Calculations on a Si dangling bond (backed by three C) with N in place of the Si near the interface of Al2O3 on 4H-SiC(0001) (0.9 Å into the 4H-SiC from interface 1, the Si face, (0001), of 4H-SiC against Al2O3) with HSE (remark: one site in one model) yield a net spin moment (charge state +2) of 0.00 μB, a length of the N atom's shortest bond, to C (charge state +2) of 1.429 Å and an intrinsic atomic orbital (IAO) charge of the N atom (charge state +2) of 0.11 e.
Calculations on the dissociative attachment of a free electron to PCl4 (gas phase, products PCl3⁻ and Cl) with r²SCAN-D4//ωB97X-D3(BJ) (remark: not checked against measurements) yield a thermochemical threshold energy at 0 K of -0.25 eV.
Calculations on the reaction O-H* + HfCp(NMe2)3 → O-Hf(C5H5)(NMe2)2* + HNMe2 (HfCp(NMe2)3 = (cyclopentadienyl)tris(dimethylamido)hafnium) at a full inhibitor layer of HCOOH (bound by HCOOH + OH* → CHO2* + H2O; 6.7 per nm²), less one molecule per cell, on amorphous HfO2 with 6.7 OH per 100 Å² of surface (1.19 nm² cell, gas at 10 Pa) with transition-state theory on rev-vdW-DF2//r²SCAN+rVV10 (remark: not checked against measurements; a lower path may exist; a surface atom is drawn up, over an unknown barrier; from a constrained structure, not a true saddle; one patch of a glass that a learned potential made; other bonds change too; the top may be a constrained point on the way into the layer; with estimated vibrations) yield a log10 of the rate constant of the reaction from the adsorbed state in s⁻¹ (250 °C) of -11.8.
With r²SCAN on r²SCAN+rVV10 geometries, we obtain for an Al atom (bonded to 2 C and Cl, and to N of the surface) of intact adsorbed AlMe2Cl on bare TiN(100) (coverage 0.86 per nm²) a Bader charge of Al (ground state) of 2.32 e, a Bader charge of Al (with the core hole, counting its charge) of 2.37 e and an adsorbate's gain of Bader electrons with the core hole (which overstates the charge transfer) of 0.51.